{"compound": "monoclinic HfO2", "space_group": "P21/c, monoclinic", "system": "Lu at the Hf position complexed with Al at the Hf position, charge -1, spin 1/2, about C1 symmetry, nucleus: Hf with 7 O at 2.07 to 2.21 Å, 3.17 Å from the atom with the most spin", "method": "HSE06", "remark": "this charge is never the stable one; the isotropic part lacks core polarization", "¹⁷⁷Hf HFC principal value Aii (lowest in magnitude) [MHz]": -7.71, "principal component of A(¹⁷⁷Hf) with the second-largest magnitude [MHz]": -8.00, "largest-magnitude principal value of the ¹⁷⁷Hf hyperfine tensor [MHz]": -8.92}
{"compound": "HfZrO4", "space_group": "Pc, monoclinic", "system": "O vacancy defect complexed with W at the Hf position, polar orthorhombic phase, Hf and Zr in alternate (001) planes, charge 0, spin 1, on the O site with 2 Hf and 2 Zr at a mean 2.19 Å, about C1 symmetry, nucleus: Hf with 6 O at 2.01 to 2.22 Å, 3.52 Å from the atom with the most spin", "method": "HSE06", "remark": "hardly checked against measurements for such a metal; the isotropic part lacks core polarization", "¹⁷⁷Hf HFC principal value Aii (lowest in magnitude) [MHz]": -7.54, "principal component of A(¹⁷⁷Hf) with the second-largest magnitude [MHz]": -7.90, "largest-magnitude principal value of the ¹⁷⁷Hf hyperfine tensor [MHz]": -9.63}